| formula | symmetry | system | functional | remark | net magnetization [μB per atom] |
|---|---|---|---|---|---|
| TaCrMo4C4 | P2/m, no. 10 | - | BLYP | - | 0.12 |
| MnRhAs | P63mc | (11-20) surface, 8.1 Å film | DFT (PBEsol) | - | 1.24 |
| (10-10) ZnRhF6 surface | R-3, no. 148 | 7.2 Å thick film | r2SCAN meta-GGA | - | 0.12 |
| PtNi3 | R-3m | (11-20) surface, 3.9 Å film | r2SCAN meta-GGA | - | 0.79 |
| (1 1 1) L12 Fe3Ni surface | - | 4.0 Å thick film | DFT-LDA | - | 2.24 |
| (0 0 1) Ti4VN4 surface | I4/m, no. 87 | 6.3 Å thick film | TM | - | 0.11 |
| potassium hexafluororhodate(IV) | P-3m1, no. 164 | - | r2SCAN meta-GGA | - | 0.11 |
| Pu2Ni2In | P4/mbm, no. 127 | - | HSE06 hybrid DFT | not the ground state | 2.05 |